A 2D sheet of Bi3Sb5S6Se6 was studied in HSE (remark: doubtful: it includes the strain energy of another functional's geometry), where its mixing energy relative to isostructural Bi4S3Se3 and Sb4S3Se3 sheets equals -2.746 meV/atom.